Simulation summary

According to HSE, Al2Pt2LaMg [P-3m1, no. 164] has a DOS within ~0.2 eV of EF of 0.492 states/eV per atom.
According to LDA, AlInPBi [Pmm2, no. 25] has a DOS within ~0.2 eV of EF of 0.043 states/eV per atom.
According to MS0, AgCaSi3 [I4mm, no. 107] has a DOS within ~0.2 eV of EF of 0.202 states/eV per atom.
At the vdW-DF-C09 level, TiTaNbRu3 [P4mm] shows a DOS within ~0.2 eV of EF of 0.791 states/eV per atom.
According to HSE, PtCuCaSi2 [I-4m2, no. 119] (+2.4% biaxial strain in the (001) plane) has a DOS within ~0.2 eV of EF of 0.335 states/eV per atom, an elastic strain energy of 9.749 meV/atom and a half-trace of the in-plane stress tensor (compression negative) of 3.757 GPa.
According to LDA, SnSiC [P-3m1, no. 164] has a DOS within ~0.2 eV of EF of 0.115 states/eV per atom.
At the LDA level, Al4Cu2Ni [I4/mmm, no. 139] shows a DOS within ~0.2 eV of EF of 0.224 states/eV per atom.
According to GGA-PBEsol, Zr3ScN4 [Pm-3m, no. 221] has a DOS within ~0.2 eV of EF of 0.290 states/eV per atom.
According to GGA-PBEsol, Zr5Co [P4/mmm] (on the lattice of Ti5Co) has a DOS within ~0.2 eV of EF of 0.876 states/eV per atom.
According to r²SCAN, Sn2Mo3V3 [R32, no. 155] has a DOS within ~0.2 eV of EF of 0.457 states/eV per atom.
At the OFR2 level, SnZrY [P4/nmm, no. 129] shows a DOS within ~0.2 eV of EF of 0.740 states/eV per atom.
At the LDA level, IrRu7 [Fm-3m] shows a DOS within ~0.2 eV of EF of 0.985 states/eV per atom.